- rock-salt MgO with 2 Ba for Mg in 16 formula units, one quasi-random cell, stress-free, space group Fmm2, pseudocubic axes a ≤ b ≤ c: PBEsol on r2SCAN+rVV10 geometries (remark: not checked against measurements; the rock-salt cell is partly reconstructed) mean Born effective charge of O along a -2.10 e, mean Born effective charge of O along b -2.08 e, mean Born effective charge of O along c -2.08 e
- HCl on TiN(111) with θ(O) = 1 ML in the next N lattice positions and θ(H) = 1/3 ML on top of the O, 1.08 intact molecules per nm²: r2SCAN+rVV10 (remark: not checked against measurements; an idealized termination) adsorption energy (negative if bound) -0.58 eV
- the gas-phase dissociation ScCl2(NEtMe) → ScCl(NEtMe) + Cl: PBE0-D3(BJ)//ωB97X-D3(BJ) (remark: not checked against measurements) bond dissociation energy at 0 K 5.26 eV
- 4H-carborundum, vacancy–P complex (Vac_C–P_C), 4H polytype, charge +2, spin 1/2, on the quasi-cubic site of C and the quasi-cubic site of C, about C1 symmetry, nucleus: Si with 3 C at 1.83 to 1.87 Å, with the most spin: r2SCAN on HSE06 geometries net spin on the atom (in its Voronoi cell) 0.207 electrons
- HF2⁻-induced splitting of Si(OSiH3)3-OSiH3 (SiO2 model cluster) at its Si–O bond under aqueous conditions, extra explicit waters: 3, etchant: 1 M, mechanism: associative: r2SCAN-D4/SMD//B3LYP-D4 (remark: this method missed its lab check) Gibbs energy of the reactant complex relative to the separated reactants (25 °C) 34.4 kJ/mol, Gibbs energy of the first transition state relative to the separated reactants (Si-F forms, 25 °C) 49.9 kJ/mol, Gibbs energy of the first intermediate relative to the separated reactants (adduct, 25 °C) 34.6 kJ/mol, Gibbs energy of the second intermediate relative to the separated reactants (adduct, 25 °C) 36.2 kJ/mol, Gibbs energy of the third transition state relative to the separated reactants (Si-O breaks, 25 °C) 55.4 kJ/mol, Gibbs energy of the product complex relative to the separated reactants (25 °C) 11.1 kJ/mol
- low-density a-InGaZnO4 (ρ = 5.53 g/cm³), O atom (bonded to 1 In, 1 Ga and 1 Zn; 2.48 Å from the defect) at interstitial H (charge -1; as H on metal; nearest metals Ga at 1.7 Å, Ga at 2.0 Å, Zn at 2.9 Å, Ga at 2.9 Å and Ga at 3.4 Å): r²SCAN (remark: not checked against measurements; a learned potential made the glass; usually not the lowest form at this charge; includes a lasting rearrangement of the glass; without the cell's charged background, about 0.2 eV higher per unit of positive charge; with the core hole its sign may differ) initial-state O 1s binding-energy shift (relative to its element's mean in the defect-free film) -0.51 eV, initial-state O 1s binding-energy shift (relative to the same atom without the defect) -0.13 eV
- C at the asymmetric 35.4° grain boundary (1 -4 1)/(-11 -4 5) (Σ27) in bcc Mo, lowest-energy decoration found, 6.33 solute atoms per nm²: LAK + Landauer transport (remark: the same calculation in r2SCAN missed its lab check on pure metals' clean boundaries; the solute changed the boundary's structure) specific resistance added to the clean boundary's 0.286 fΩ m², specific resistance 1.28 fΩ m², mean electron reflection probability (incident from the (1 -4 1) grain) 60.5 %, mean electron reflection probability (incident from the (-11 -4 5) grain) 59.7 %, Landauer conductance per area 0.4689 ×10¹⁵ S/m²
- bare β-Si3N4(0001), surface Si atom (bonded to 3 N, and to O of the adsorbate; 0.2 Å below the adsorbate-free surface's top heavy atom) beside reacted EtOH (split into C2H5O (on Si) and H (on N)), coverage 0.67 per nm²: r2SCAN on r2SCAN+rVV10 geometries (remark: the surface is metastable, as it has a lower form; other products may be lower) Bader charge of Si (ground state) 3.12 e, Bader charge of Si (with the core hole, counting its charge) 3.14 e
- unbroken, regular Si-O bond in the vicinity of the a-SiO2-on-a-InGaZnO4 interface (model no. 2), 2.1 Å into the amorphous SiO2 from interface 1, total charge 0, reaction: Si-O + HF → Si-F + H-O: r²SCAN (remark: one path at one site in one model; may include a change elsewhere in the stack; only H's modes are counted, with one too many at the saddle; not checked against measurements) zero-point correction to the forward barrier (with hydrogen) -0.043 eV, zero-point correction to the forward barrier (with deuterium) -0.030 eV, zero-point correction to the reverse barrier (with hydrogen) -0.064 eV, zero-point correction to the reverse barrier (with deuterium) -0.045 eV, zero-point correction to the reaction energy (with hydrogen) 0.021 eV, zero-point correction to the reaction energy (with deuterium) 0.015 eV
- Si-F cleavage by H3PO4(aq) in SiF3-F, 1 M etchant, 3 more waters treated explicitly, associative channel, distinct from the lowest-lying path found: LC-ωPBE-D3(BJ)/SMD//B3LYP-D4 (remark: this method missed its lab check) Gibbs energy barrier at 25 °C (largest rise from the reactants or any minimum reached first) 64.9 kJ/mol
- In adatom on free-standing 1H-WSe2 monolayer with a WSe_6 vacancy, one W removed with all six nearest Se: r2SCAN+rVV10 (remark: not checked against measurements; the empty opening is metastable; the atom falls into the opening, which then holds it; leaving the opening costs more) barrier to pass through the sheet from where it lands 0.00 eV
- aqueous [Al(OH)(H2O)4-OH2]²⁺, before the bond indicated by the dash is attacked: ωB97M-V/SMD//B3LYP-D4 (remark: continuum solvation is poor at so high a charge) Al-O Wiberg bond order (bond to the leaving group) 0.34, intrinsic atomic orbital charge on the central Al 1.54 e, intrinsic atomic orbital charge on the leaving O -0.69 e, HOMO energy -10.981 eV, LUMO energy (may be a diffuse state) 0.266 eV
- cubic copper (space group Fm-3m), coherent twin interface on the (111) plane, 3% out-of-plane tensile strain, with work against the resulting constant stress counted in the energy: r²SCAN (remark: not checked against measurements) fault energy 20.0 mJ/m²
- orthorhombic Hf0.5Zr0.5O2(100)/amorphous SiO2 stack, O vacancy (charge -2; 1.8 Å into the orthorhombic Hf0.5Zr0.5O2 from the interface; nearest its centre are Zr at 1.8 Å, Hf at 1.8 Å and Zr at 2.1 Å) in a stack: PBEsol on HSE06 geometries (remark: atoms' shifts narrowly missed their lab check; one small model of the interface; the alloy is an ordered stand-in) initial-state Zr 3d binding-energy shift caused by the defect (one atom 1.8 Å from the defect's centre) -0.77 eV, initial-state Hf 4f binding-energy shift caused by the defect (one atom 1.8 Å from the defect's centre) -0.86 eV, initial-state Zr 3d binding-energy shift caused by the defect (one atom 2.1 Å from the defect's centre) -1.26 eV, initial-state O 1s binding-energy shift caused by the defect (one atom 2.5 Å from the defect's centre, the lower in value of 2 sorts there) -0.23 eV, initial-state O 1s binding-energy shift caused by the defect (one atom 2.5 Å from the defect's centre, the higher in value of 2 sorts there) 0.02 eV, initial-state O 1s binding-energy shift caused by the defect (one atom 2.6 Å from the defect's centre) -0.10 eV
- rock salt AlN with Gd on 25% of the cation sites, stress-free, one quasi-random Al36Gd12N48 cell: GGA-PBEsol (remark: not checked against measurements) lattice constant a 4.365 Å
- hydroxylated monoclinic ZrO2(-111), with 4.5 bridging OH per nm², carrying the product of O-H* + Ru(EtCp)2 → O-Ru(EtCp)* + EtCpH, H2 adsorbed, surface cell area 1.33 nm², p = 10 Pa: transition-state theory on r2SCAN+rVV10 (remark: not checked against measurements; the precursor's own reaction is doubtful) log10 of the equilibrium fractional coverage by the intact molecule, ignoring reactions (250 °C) -9.3
- unimolecular decomposition MoBr2⁻ → Br⁻ + MoBr in vacuum: ωB97M-V//ωB97X-D3(BJ) (remark: not checked against measurements) dissociation energy at 0 K 2.58 eV
- La3Pd4Zn4 (space group Immm), r2SCAN structure, axes a < b < c: LAK product ρλ of resistivity and mean free path (constant mean free path, along a) 12.9 ×10⁻¹⁶ Ω m², product ρλ of resistivity and mean free path (constant mean free path, along b) 19.5 ×10⁻¹⁶ Ω m², product ρλ of resistivity and mean free path (constant mean free path, along c) 26.9 ×10⁻¹⁶ Ω m², product ρλ of resistivity and mean free path (constant mean free path, from the conductivity's mean over directions) 18.1 ×10⁻¹⁶ Ω m²
- hexagonal elemental ruthenium (space group P6_3/mmc), lithium on a ruthenium site at a coherent twin boundary (CTB) on (10-11): PBEsol on r2SCAN geometries (remark: not checked against measurements) segregation energy (on the tighter site in the fault plane, negative if bound) -0.437 eV
- O vacancy near the interface of SiO2 on Si0.5Ge0.5(001) strained to Si, site in the amorphous SiO2 film, 2.7 Å off interface 1, CN = 2 (Si): HISS (remark: one site in one model; shallow levels aren't counted) stable charge across the gap of Si0.5Ge0.5 0.00 e
- orthorhombic titanium disilicide (space group Fddd), C54 structure, axes b < a < c, in biaxial tension in (001), equal strains in the plane, free along its normal: r²SCAN strain energy (at 0.8% biaxial strain) 1.9 meV/atom, strain energy (at 2% biaxial strain) 11.4 meV/atom, strain energy (at 4% biaxial strain) 42.2 meV/atom, strain energy (at 6% biaxial strain) 87.8 meV/atom, strain energy (at 8% biaxial strain) 144.5 meV/atom, strain energy (at 10% biaxial strain) 209.5 meV/atom
- bixbyite diindium trioxide (space group Ia-3), Ga at the In position (Ga_In), In position of site symmetry S6, defect charge +2: r²SCAN distance from Ga to O (the 2 nearest O) 1.88 Å, distance from Ga to O (the 3rd nearest O) 1.91 Å, distance from Ga to O (the 4th nearest O) 2.07 Å, distance from Ga to O (the 5th nearest O) 2.10 Å, distance from Ga to O (the 6th nearest O) 2.43 Å
- bcc elemental magnesium, r²SCAN geometry: r²SCAN (remark: the lattice has imaginary phonons at 295 K in one or more functionals) product ρλ of resistivity and mean free path (constant mean free path) 9.10 ×10⁻¹⁶ Ω m²
- adatom of H on free-standing puckered monolayer GeS: HSE06 (remark: such sites, shapes and spins missed their lab check) height of the H atom above the sheet's outer atomic plane (charge 0) 0.57 Å, Bader charge of the H atom (charge 0) -0.30 e, net spin moment (charge -1) 0.0 μB, distance from the H atom to its nearest neighbour, Ge (charge -1) 1.79 Å, height of the H atom above the sheet's outer atomic plane (charge -1) 0.35 Å, Bader charge of the H atom (charge -1) -0.41 e
- amorphous SiO2 with 4.1 OH per nm², reaction [C2H3O2]* + MoO2Br2 → Br* + [C2H3O2]MoO2Br at a full inhibitor layer of acetic acid (bound by AcOH + OH* → C2H3O2* + H2O; 3.4 per nm²), 1.45 nm² cell, gas at 10 Pa: transition-state theory on ωB97M-V//r2SCAN+rVV10 (remark: not checked against measurements; a higher saddle may lie on the way; an unconfirmed saddle; one patch of a glass that a learned potential made; the by-product is still bonded; the slab has a lower form; with estimated vibrations) log10 of the net rate per site in s⁻¹, ignoring competing reactions (250 °C) -9.3, log10 of the net rate per site in s⁻¹, ignoring competing reactions (400 °C) -7.5, log10 of the net rate per site in s⁻¹, ignoring competing reactions (550 °C) -6.2
- cubic rhodium aluminide (space group Pm-3m), freestanding 1.05 nm (110) film, 5-atomic-layer slab, ordered N adsorption on the top side at a coverage of 8 × 10¹⁴ atoms/cm², conduction along [1-10] at 300 K: RPBE on rescaled r2SCAN geometries (remark: not checked against measurements; functionals differ widely on its moments) ballistic conductance per width (Fermi level shifted by -0.2 eV) 6.84 G₀/nm, ballistic conductance per width (Fermi level shifted by -0.1 eV) 6.39 G₀/nm, ballistic conductance per width (Fermi level shifted by +0.1 eV) 4.80 G₀/nm, ballistic conductance per width (Fermi level shifted by +0.2 eV) 4.02 G₀/nm
- Pt_6 on clean Ta-terminated θ-TaN(0001), unreacted adsorbed state: r2SCAN+rVV10 (remark: this method missed its lab check; a larger cell may hold a lower, longer shape; the program warned about an electronic state; the slab's magnetism may be an artefact) energy of the heaped or upright form less the flat-lying form 2.54 eV
- amorphous MoO3 with 4.1 OH/nm² (model of the native oxide on Mo), tetrakis(dimethylamido)hafnium adsorbed on a full inhibitor layer of acetic acid (bound by AcOH + OH* → C2H3O2* + H2O; 4.1 per nm²), less one molecule per cell,, lateral cell area: 1.46 nm²: r2SCAN+rVV10 (remark: its electronic state is in doubt; one patch of a glass that a learned potential made; the reference layer relaxed to a lower form) shortest distance from the molecule's Hf to an inhibitor's O 2.45 Å, shortest distance from the molecule's Hf to the surface's O 2.17 Å, height of the precursor's Hf above the undisturbed layer's top heavy atom 0.5 Å, net Bader charge of the adsorbed molecule 0.84 e
- polar orthorhombic (Pca21) Hf0.5Zr0.5O2 with Lu on 12.5% of the cation sites and Ta on 12.5% of the cation sites, stress-free, one quasi-random Hf12Zr12Lu4Ta4O64 cell: GGA-PBEsol (remark: not checked against measurements) Hill bulk modulus 204 GPa, Hill shear modulus 104 GPa
- diamond cubic Si (space group Fd-3m), Sn on Si's site next to interstitial N, in its lowest form at each charge: DD-r2SCAN lowest principal value of the elastic dipole (positive if it expands the crystal) (charge +1, Fermi level at the valence band top) -2.8 eV, middle principal value of the elastic dipole (positive if it expands the crystal) (charge +1, Fermi level at the valence band top) 13.3 eV, highest principal value of the elastic dipole (positive if it expands the crystal) (charge +1, Fermi level at the valence band top) 21.2 eV
- bare α-Al2O3(0001), B atom (bonded to 3 Cl, and to O of the surface) of intact adsorbed BCl3, coverage 0.73 per nm²: PBEsol ΔSCF on r2SCAN+rVV10 geometries (remark: not checked against measurements; at best metastable, as a reacted form is lower; a bond of the surface opens) core-level B 1s binding-energy shift (relative to B bonded to 3 Cl in gaseous BCl3) -0.81 eV
- hydrogenated amorphous silicon carbonitride (SiCN:H) with 39% H (modelled as Si36N22C28H54), reaction Si-CH3 + HF → Si-F + CH4 of one molecule with one Si-CH3 bond, at one 1.87 Å bond picked for a low transition state, with the attacked Si bonded to 2 N and 2 C, and the leaving C to 3 H and 1 Si at angles of 110°, 111° and 113° to the bond: r2SCAN on r2SCAN+rVV10 geometries (remark: not checked against measurements; the glass is a bond-switching model) energy of the molecule beside the bond before it reacts (relative to the free gas and the empty glass) -0.61 eV